DFT results

| Crystal | Case | Method | Remark | Result |
|---|---|---|---|---|
| an adlayer of HfCp on Hf/N-terminated HfN(100) | 1.03 nm² cell | RPBE//rev-vdW-DF2 | not checked against measurements; the program warned about an electronic state | mean formation energy per adsorbate at 4.9 per nm², against Hf(s), CH4(g) and H2(g) 6.53 eV |
| amorphous InGaZnO4 of low density (4.75 g/cm³) | Ga atom (neighbours O at 1.82, 1.85, 1.88 and 1.96 Å; nearest metal In at 2.94 Å; 2.52 Å from the defect) at interstitial H (charge +1; as a hydroxyl; nearest metals Zn at 2.4 Å, Ga at 2.5 Å, Ga at 2.6 Å, In at 2.8 Å and In at 3.0 Å) | r2SCAN meta-GGA | not checked against measurements; a learned potential made the glass; includes a lasting rearrangement of the glass; without the cell's charged background, about 0.2 eV higher per unit of positive charge; with the core hole its sign may differ | initial-state Ga 1s core-level binding energy shift relative to the Ga average in the defect-free film 0.97 eV; Ga 1s binding energy shift without final-state effects, relative to the same atom in the absence of the defect 0.73 eV |